Simulation summary

tetragonal In4PAsSb2 (space group I-42m), substitutional Sn impurity at the In site, 1 in 16
functional: PBEsol
remark: doubtful
net magnetic moment of the simulation cell (spin only): 0.248 μ_B
largest atomic spin magnetic moment: 0.029 μ_B

tetragonal MgIr4NiGa2 (space group P4/mmm), neutral missing Ir atom, 32-atom cell, from the pure elements
functional: MACE-MPA-0 (machine-learned potential)
energy of formation: 0.69 eV

monoclinic Al3B2As5 (space group Cm), substitutional Ge impurity at the As site (next to 2 Al and 2 B), 1 in 25
functional: HSE06
remark: doubtful: it includes the strain energy of another functional's geometry
substitution energy: 1.62 eV

Ca3IrAl3Si2, (10-10)-oriented film, about 12 Å thick (on the ordered crystal's own axes), with Sr for the outermost Ca
functional: PBEsol
mean density of states in a window of roughly ±0.2 eV centred on EF: 0.612 states/eV per atom

tetragonal Pd2CuIn (space group P4/mmm), neutral missing Cu atom, 32-atom cell, from the pure elements
functional: HSE06
remark: doubtful: it includes the strain energy of another functional's geometry
energy of formation: 0.98 eV

monoclinic IrRhAl4 (010) (space group C2/m), 5.4 Å film
functional: vdW-DF3-opt2
remark: doubtful
mean density of states in a window of roughly ±0.2 eV centred on EF: 0.600 states/eV per atom

tetragonal MgHf12Al3 (space group P4/mmm), neutral Al antisite on the Hf site (site 2 of 5), 32-atom cell
functional: r²SCAN
average displacement of first-nearest-neighbor atoms away from the defect site: -0.049 Å
greatest distance moved by any host atom: 0.108 Å

rhombohedral calcium iodide (space group R-3m), neutral missing Ca atom, 36-atom cell
functional: HSE06+D3(BJ)
remark: doubtful: a hybrid seldom loses a moment, so this one has probably kept a false state from its start
calculated largest gap near EF: 4.229 eV
calculated energy gap between occupied and unoccupied states: 0.196 eV
net magnetic moment of the simulation cell (spin only): 0.000 μ_B
largest atomic spin magnetic moment: 0.120 μ_B
expt.: undoped CaI2 (P-3m1): band gap = 6.0 eV

tetragonal La2ScTe2S2 (100) (space group I4/mmm), 11.9 Å film
functional: MS-PBEl
vacuum work function: 2.89 eV

Pt3Al (space group Pm-3m), Ti substituting for Pt, 8.33% Ti
functional: r²SCAN
mean density of states in a window of roughly ±0.4 eV centred on EF: 0.367 states/eV per atom

orthorhombic Y6Rh5Cu (space group Cmmm)
functional: PBEsol+DMFT
largest long-lived d-shell local moment in the paramagnetic state: 0.082 μ_B
max. d-shell μ_inst: 1.184 μ_B
quasi-particle mass in units of the bare band mass: 1.063

Cd2B2O5 (space group P-1), Hg substituting for B (site 1 of 2), 1 in 8
functional: HSE06
cell length a: 3.491 Å
unit-cell edge length b: 6.586 Å
unit cell dimension c: 10.08 Å
⟨d⟩ from the doped site to its 3 NNs: 2.139 Å
change in average atomic volume: 5.737 %

tetragonal TiCuSn4 (space group P4/mcc), substitutional Nb impurity at the Ti site, 1 in 4
functional: PET-OMAD-S (machine-learned potential)
substitution energy: 0.31 eV

hexagonal Y3NiAlS7 (space group P63), substitutional Cl impurity at the S site (site 3 of 3), 1 in 14
functional: r²SCAN
remark: doubtful: two programs disagree under PBEsol
net magnetic moment of the simulation cell (spin only): 3 μ_B
largest atomic spin magnetic moment: 1.131 μ_B

ScRhAs (space group Pnma), (001) surface, 7.5 Å film
functional: PET-MAD-S 1.6 (machine-learned potential)
surface formation energy: 1.86 J/m2

C15 ZrCr2 (space group Fd-3m), W substituting for Zr, 1 in 8
functional: r²SCAN
cell length a: 7.047 Å
⟨d⟩ from the doped site to its 16 NNs: 2.925 Å
change in average atomic volume: -1.870 %

cubic Cu7Ge (space group Fm-3m), substitutional Sn impurity at the Ge site, 1 in 4
functional: PET-OMat-S (machine-learned potential)
substitution energy: 0.25 eV

monoclinic RhClI2 (space group C2/m), 2D slab, 1 layer
functional: PBEsol+DMFT
largest long-lived d-shell local moment in the paramagnetic state: 0.033 μ_B
max. d-shell μ_inst: 1.134 μ_B

trigonal ZrPd2O6 (space group P-31m)
functional: HSE06
atomic volume: 11.1 Å^3/atom

CuAlTe2 (space group I-42d), Ge substituting for Cu, 1 in 8
functional: HSE06
remark: doubtful: it includes the strain energy of another functional's geometry
substitution energy: 3.22 eV

cubic FeCo7 (space group Fm-3m)
functional: PBEsol
mean density of states in a window of roughly ±0.4 eV centred on EF: 1.131 states/eV per atom
spin polarization near the Fermi level: -48.58 %
largest atomic spin magnetic moment: 2.531 μ_B

Hf7TiIr4 (space group Cm), far pair
functional: r²SCAN
remark: doubtful: the cells may differ in a second way, such as a distortion that only some of them made, so their differences needn't come from the stated change
energy change ΔE on forming the pair from isolated defects: -0.325 eV

KCuTe (space group P-6m2)
functional: r²SCAN+SOC
effective mass of electrons: 0.13 m₀

monoclinic Tl4SiS4 (space group Cc), substitutional Cd impurity at the Tl site (site 1 of 4), 6.25% Cd
functional: LDA
net magnetic moment of the simulation cell (spin only): 0.927 μ_B
largest atomic spin magnetic moment: 0.334 μ_B